DFT results

* NaBeP (100) in P4/nmm, No. 129, 13.1-Å-thick slab: r2SCAN meta-GGA VBM depth below vacuum 3.8 eV
* ordered InP₀.₅As₀.₅ (100) in Pmn2₁, No. 31, 8.5-Å-thick slab: HSE06 hybrid DFT mean nearest-neighbour (NN) spacing 2.563 Å, geometric slab thickness excluding atomic radii 7.077 Å, min. internuclear distance 2.516 Å
* BaFe2P2O8 in R-3: MS-B86bl calculated HOMO-LUMO energy gap ΔEHL 0.000 eV
* Ba₂PdGa₂, slab model of the (001) surface, approximately 11 Å thick, indexed in the ordered unit cell, with Cd on the outermost Ga sites: DFT (PBEsol) mean nearest-neighbour (NN) spacing 2.939 Å, thickness between the outermost atoms 8.146 Å, substituent–host NN distance in the slab 2.929 Å